Simulation summary

crystal  symmetry  case  functional  remark  result
monoclinic HfO2(-111) bearing 2.3 terminal OH and 2.3 bridging OH per nm² (hydroxylated)  -  reaction O-H* + Si3H8 → O-SiH2(SiH3)* + SiH4 (first ligand exchange), cell area 1.31 nm²  RPBE//r2SCAN+rVV10  not checked against measurements  adsorption energy prior to reaction (negative values indicate binding) 0.30 eV; reaction energy after byproduct desorption, relative to the separated reactants -0.42 eV; net energy change for adsorption plus surface reaction, starting from separated reactants and excluding product desorption -0.25 eV; gaseous product desorption energy -0.16 eV
α-cristobalite SiO2(101) surface with 4.9 single silanol groups per nm²  -  N atom (in C5H15N2O3Sn; bonded to 2 C and Sn; accepting an H bond from O; one of 2 alike) of the adsorbed product of the step O-SnMe(NMe2)2* + O3 → O-Sn(NMe2)2(OOOMe)* (earlier: SnMe(NMe2)3 binds at O-H and loses NMe2 as HNMe2), areal coverage of 0.61 per square nanometer  PBEsol ΔSCF on r2SCAN+rVV10 geometries  its lab check passed, but had no case like this; the product may have lower forms  N 1s BE (vs. E_vac of the adsorbate-free surface, one-point calibration to experiment) 404.71 eV
a-TiSi2O6  -  one H2O molecule, at one cell's bottleneck, in a ring of 1 Ti, 5 Si and 6 O atoms, centred 1.7 Å from the nearest atom of the undisturbed glass, closest contact H to O 1.68 Å, at the transition state  r2SCAN+rVV10  a learned potential made the glass  overall charge on the molecule by Bader partitioning 0.01 e; length of the molecule's longest bond 0.983 Å; displacement of the most displaced atom of the amorphous host 0.79 Å; glass strain energy 1.26 eV
rearranged form of amorphous InGaZnO4 with OH, then modified (OH replaced by F: 3.4 per nm²)  -  recoil ejection of InF from the surface, kick along the outward normal to the group InF as a whole, which has 4 In-O and 1 In-F bonds to the surface and whose In lies 1.99 Å below the highest atom, 1.16 nm² cell at 0 K, one trajectory after a recoil of 8.959 eV, the departing fragment being the kicked atoms with any ligands that hung on them, less any that have broken away  r2SCAN molecular dynamics  may be off, as the trajectory didn't conserve energy well; a learned potential made the glass  peak retarding force on the leaving fragment 3.52 eV/Å; Δz at F_max for the departing fragment 0.62 Å
amorphous GaZnO_x (Ga/Zn = 1/2)  -  O atom (bonded to 1 Ga and 3 Zn at 1.87 to 2.21 Å), quenched sample no. 3, free of defects  DFT (r2SCAN)  such values missed their lab check; a learned potential made the glass  ¹⁷O C_Q 5.65 MHz; quadrupole asymmetry parameter η 0.60
TiSi2  Cmcm  Cd solute, Δμ_i ≤ 0 and vacancy E_f ≥ 0 as the only bounds on the rich limits, no limits from other compounds  optB86b-vdW on r2SCAN geometries  not checked against measurements  activation energy for interstitial diffusion at equilibrium under Ti-rich conditions, referenced to the most stable site 6.47 eV; activation energy for interstitial diffusion at equilibrium under Si-rich conditions, referenced to the most stable site 5.62 eV
(100) surface of Si0.5Ge0.5 whose dimers each carry OH on silicon and H on germanium, on alternate sides of the row  -  etch step (*Ge)2(*GeH)Si(OH) + HF(g) + H2O(g) → (*Ge)(*GeH)SiF(OH) + *GeH + H2O(g) (HF breaking the Si-Ge back bond, with H2O as the proton's relay), attack on the 2.39 Å bond of the Si with pre-reaction bonds to O (1.66 Å) and Ge (2.39, 2.39, 2.46 Å), in a cell of 1.22 nm²  rev-vdW-DF2//r2SCAN+rVV10  not checked against measurements; a better way to the gas may need less; one random arrangement of the alloy  desorption energy of the gas-phase product 0.55 eV
pristine Cu(100)  -  ordered monolayer of the sulfonic acid C6H6O3S (R-SO3H → RSO3* + ½ H2, R = phenyl), grafting density 4.51 molecules/nm², 2 per simulation cell  BEEF-vdW on rev-vdW-DF2 geometries  not checked against measurements  reaction energy per molecule relative to the uncoated surface and gas-phase molecules (negative = favorable) -1.21 eV; work function of the surface without the monolayer 4.73 eV